alpha-quartz SiO2 (space group P3221), Ge on Si's site next to interstitial F, charge 0, spin 1/2, about C1 symmetry, nucleus: O with 2 Si at 1.61 Å, 2.75 Å from the atom with the most spin
functional: r²SCAN on HSE06 geometries
remark: HSE06, which gave the structure, may spread the hole too far; in a test radical the isotropic part was over 25% off the all-electron value
¹⁷O isotropic hyperfine coupling constant: -7.83 MHz
electron–nuclear dipolar coupling constant T for ¹⁷O (A∥ = A_iso + 2T): -3.45 MHz

monoclinic HfO2, La–H defect pair (La_Hf–H_i), charge +1, spin 1/2, about C1 symmetry, nucleus: O with 2 Hf at 2.05 to 2.10 Å, 1 O at 2.09 Å and 1 La at 2.34 Å, with the most spin
functional: PBEsol on HSE06 geometries
¹⁷O isotropic hyperfine coupling constant: -37.1 MHz
electron–nuclear dipolar coupling constant T for ¹⁷O (A∥ = A_iso + 2T): -66.5 MHz
CQ(¹⁷O): -6.22 MHz
net spin within the atom's Voronoi cell: 0.413 electrons

α-Al2O3 (space group R-3c, #167), Ge–vacancy defect pair (Ge_Al–Va_Al), charge 0, spin 1, about C1 symmetry, nucleus: O with 3 Al at 1.87 to 1.94 Å, with the most spin, mean of 2 alike
functional: HSE06
remark: the ground state is unsure
¹⁷O isotropic hyperfine coupling constant: -25.9 MHz
electron–nuclear dipolar coupling constant T for ¹⁷O (A∥ = A_iso + 2T): -61.4 MHz
CQ(¹⁷O): -13.2 MHz
EFG asymmetry parameter η: 0.22
net spin within the atom's Voronoi cell: 0.791 electrons
Ns↑ − Ns↓ in the atom's PAW sphere: 0.012 electrons